DFT results

KCaF3 (Pnma) by DFT-r2SCAN -> mean atomic volume 16.5 Å³/atom
CsKGa2O(BO3)2 (P-31c) by DFT-r2SCAN -> mean atomic volume 15.8 Å³/atom